First-principles data

formula  case  method  remark  result
F-decorated O vacancy near the interface of amorphous ZrO2 on amorphous SiO2  1.2 angstroms inside the ZrO2 (amorphous) from interface 1  HISS  one site in one model; includes a wider rearrangement of the stack; its depth differs with its charge; not checked against measurements  binding energy (positive if bound) relative to a free F atom (charge +1 before and after) 7.22 eV; binding energy (positive if bound) relative to a free F atom (Fermi level at the CBM of amorphous ZrO2) 5.70 eV
HfO2/SiO2 stack on Si(110)  Si dangling bond (backed by three Si, a centre of the Pb family) with added F near the interface, at a depth of 0.9 Å in Si, measured from interface 1 between its upper (110) face and SiO2  HSE06  one site in one model; the site was built around H, so may be tight; a lower structure may be missing; not checked against measurements  binding energy (positive if bound) relative to a free F atom (charge 0 before and after) 4.91 eV; binding energy (positive if bound) relative to a free F atom (Fermi level at the VBM of Si) 4.59 eV; binding energy (positive if bound) relative to a free F atom (Fermi level at mid-gap of Si) 4.91 eV; binding energy (positive if bound) relative to a free F atom (Fermi level at the CBM of Si) 4.91 eV
O vacancy with added F near the interface of monoclinic HfO2(001) on amorphous SiO2  distance to interface 2 = 0.8 Å, in m-HfO2  HISS  one site in one model; not checked against measurements  binding energy (positive if bound) relative to a free F atom (charge +1 before and after) 7.33 eV; binding energy (positive if bound) relative to a free F atom (charge 0 before and after) 6.40 eV
F-decorated O vacancy near the interface of amorphous La2O3 on amorphous SiO2  6.1 angstroms inside the La2O3 (amorphous) from interface 1  r2SCAN  one site in one model; a nearby site is lower; a lower state of another sort isn't counted; a lower structure may be missing; not checked against measurements  binding energy (positive if bound) relative to a free F atom (Fermi level at the VBM of amorphous La2O3) 5.90 eV
V_O + F near the Al2O3/GaN(0001) interface  a-Al2O3/GaN(0001) Ga-face, interface 1, 1.1 Å into the a-Al2O3  HISS  one site in one model; includes a wider rearrangement of the stack; a lower structure may be missing; not checked against measurements  binding energy (positive if bound) relative to a free F atom (Fermi level at the VBM of GaN) 3.61 eV; binding energy (positive if bound) relative to a free F atom (Fermi level at mid-gap of GaN) 5.63 eV
C on O's site with added F near the interface of amorphous Al2O3 on amorphous InGaZnO4  1.2 Å into the amorphous InGaZnO4 from interface 1  HSE06  one site in one model; includes a wider rearrangement of the stack; an unsure charge correction; its depth differs with its charge; not checked against measurements  binding energy (positive if bound) relative to a free F atom (Fermi level at the VBM of amorphous InGaZnO4) 2.01 eV; binding energy (positive if bound) relative to a free F atom (Fermi level at mid-gap of amorphous InGaZnO4) 3.32 eV; binding energy (positive if bound) relative to a free F atom (Fermi level at the CBM of amorphous InGaZnO4) 4.54 eV
a Ga dangling bond (backed by two As and one O) with added F near the interface of Al2O3 on Ga-terminated GaAs(001)  0.5 Å into the GaAs from interface 2, the lower cation-terminated (001) face of GaAs against Al2O3  HSE06  one site in one model; the site was built around H, so may be tight; a lower structure may be missing; not checked against measurements  binding energy (positive if bound) relative to a free F atom (charge 0 before and after) 5.44 eV; binding energy (positive if bound) relative to a free F atom (Fermi level at the VBM of GaAs) 4.57 eV; binding energy (positive if bound) relative to a free F atom (Fermi level at mid-gap of GaAs) 5.20 eV; binding energy (positive if bound) relative to a free F atom (Fermi level at the CBM of GaAs) 5.24 eV
an O vacancy with added F near the interface of Al2O3 on 4H-SiC(0001)  0.8 Å into the amorphous Al2O3 from interface 1, the Si face, (0001), of 4H-SiC against Al2O3  HISS  one site in one model; includes a wider rearrangement of the stack; not checked against measurements  binding energy (positive if bound) relative to a free F atom (charge 0 before and after) 4.28 eV; binding energy (positive if bound) relative to a free F atom (Fermi level at mid-gap of 4H-SiC) 6.43 eV; binding energy (positive if bound) relative to a free F atom (Fermi level at the CBM of 4H-SiC) 5.35 eV
sulfur-vacancy–fluorine complex near the interface of amorphous-Al2O3-capped monolayer MoS2  distance to interface 1 = 1.5 Å, in 1L-MoS2  r2SCAN+rVV10  one site in one model; not checked against measurements  binding energy (positive if bound) relative to a free F atom (charge 0 before and after) 4.49 eV; binding energy (positive if bound) relative to a free F atom (Fermi level at the VBM of monolayer MoS2) 5.60 eV; binding energy (positive if bound) relative to a free F atom (Fermi level at mid-gap of monolayer MoS2) 4.74 eV
Ge dangling bond backed by Si_2Ge, with added F, in the interface region of SiO2 on a strain-relaxed Si0.5Ge0.5(001) substrate  z = 0.9 Å into Si0.5Ge0.5, with z = 0 at interface 1  r2SCAN  one site in one model; the site was built around H, so may be tight; a lower structure may be missing; the passivant doesn't stay bonded at the defect; the defect moves or rebonds away from this site; not checked against measurements  binding energy (positive if bound) relative to a free F atom (charge -1 before and after) 3.90 eV